Simulation summary

baddeleyite (zirconium(IV) oxide), substitutional Ir on the Zr site, charge +1, spin 1, about C1 symmetry, nucleus: Ir with 6 O at 1.85 to 2.05 Å, part of the defect and with the most spin by HSE06 (remark: transition-metal guests' couplings missed their lab check; the ground state is unsure; the orbital term is left out, and may be large; the isotropic part lacks core polarization; in a test radical the isotropic part was over 25% off the all-electron value) -> axial ¹⁹³Ir hyperfine coupling b (A∥ = a + 2b) 11.8 MHz
β-trisilicon tetranitride, substitutional Ir on the Si site, charge -2, spin 1/2, about C1 symmetry, nucleus: Ir with 5 N at 2.01 to 2.43 Å, part of the defect and with the most spin by PBEsol on HSE06 geometries (remark: transition-metal guests' couplings missed their lab check; the ground state is unsure; the orbital term is left out, and may be large; the isotropic part lacks core polarization) -> axial ¹⁹³Ir hyperfine coupling b (A∥ = a + 2b) 24.9 MHz